First-principles data

InAg2Au3 in P-6m2, neutral In_Ag center, 24-atom cell, from the pure elements by r²SCAN (remark: doubtful) → formation energy -0.13 eV
NbHf4N4 in I4/m, neutral V_Hf center, 36-atom cell, from the pure elements by HSE06 (remark: doubtful: it includes the strain energy of another functional's geometry) → formation energy 3.44 eV
RaAg2SnS4 in I222, neutral Sn-on-S antisite, 32-atom cell, from the pure elements by PBEsol → formation energy 2.72 eV
Ag16Ca6N in Im-3m, neutral V_Ca center, 46-atom cell, from the pure elements by PET-OMat-S (machine-learned potential) → formation energy 1.81 eV
AlGa4CuO8 in F-43m, neutral V_O center (next to 1 Cu and 3 Ga), 28-atom cell, from the pure elements by MACE-MPA-0 (machine-learned potential) → formation energy 4.25 eV
YSb4Te7 in P-3m1, neutral H_i center, 36-atom cell, from the pure elements by rVV10 → formation energy 0.22 eV
CsGeO6I in P312, neutral H interstitial, 27-atom cell, from the pure elements by HSE06 (remark: doubtful: it includes the strain energy of another functional's geometry) → formation energy 0.05 eV
Pt8Ba2As in Cm, neutral As_Pt center (next to 1 As), 33-atom cell, from the pure elements by PBEsol → formation energy -0.25 eV
Zn3HgMg2Te6 in P3m1, neutral Zn_Mg center (site 2 of 2), 36-atom cell, from the pure elements by r²SCAN → formation energy 0.96 eV
CuGe2P3 in Cc, neutral V_P center (site 1 of 3), 36-atom cell, from the pure elements by PBEsol → formation energy 1.42 eV
ScAlN2 in P2/m, neutral H interstitial, 24-atom cell, from the pure elements by r2SCAN+D3(BJ)-ATM (remark: doubtful: it includes the strain energy of another functional's geometry) → formation energy 2.14 eV
TaZr3Y3N8 in R-3m, neutral Ta_i center, 60-atom cell, from the pure elements by OFR2 (remark: doubtful: it includes the strain energy of another functional's geometry) → formation energy -0.20 eV
W2Ta3 in I4/mmm, neutral Ta_W center, 25-atom cell, W-rich by OFR2 (remark: doubtful: it includes the strain energy of another functional's geometry) → formation energy 0.39 eV
ZrSnGe2O7 in C2, neutral Sn_i center, 33-atom cell, from the pure elements by SevenNet-0 (machine-learned potential) → formation energy 2.82 eV
NiPtTi2Si2 in R3m, neutral Pt_Ti center (10-fold site), 24-atom cell, from the pure elements by LDA (remark: doubtful: it includes the strain energy of another functional's geometry) → formation energy 3.51 eV
YLa5As6 in C2/m, neutral V_As center (site 2 of 2), 36-atom cell, from the pure elements by r²SCAN → formation energy 3.73 eV
GaPd14Cr in P4/mmm, neutral V_Pd center (site 2 of 5), 32-atom cell, from the pure elements by PBEsol → formation energy 1.55 eV
Pb4Se3Te in I4/mmm, neutral V_Se center (site 2 of 2), 32-atom cell, from the pure elements by HSE06 (remark: doubtful: it includes the strain energy of another functional's geometry) → formation energy 2.55 eV
Al3Pd3PtGe in R3, neutral V_Pt center, 32-atom cell, from the pure elements by MACE-MPA-0 (machine-learned potential) → formation energy 2.37 eV
MoCo8 in I4/mmm, neutral N interstitial, 27-atom cell, Co-rich by BLYP (remark: doubtful: it includes the strain energy of another functional's geometry) → formation energy 0.16 eV
Pd12TaY3 in P4/mmm, neutral V_Pd center (site 2 of 5), 32-atom cell, from the pure elements by SOGGA (remark: doubtful: it includes the strain energy of another functional's geometry) → formation energy 2.63 eV
HfSeHBr, neutral V_Se center in a sheet, 36-atom cell, from the pure elements by r2SCAN+SOC → formation energy 3.31 eV
AlGa2In2As5 in I-4m2, neutral As_In center, 30-atom cell, from the pure elements by LDA (remark: doubtful: it includes the strain energy of another functional's geometry) → formation energy 1.71 eV
CdK2CsF5 in Immm, neutral V_F center (next to 1 Cd), 36-atom cell, from the pure elements by r²SCAN → formation energy 5.60 eV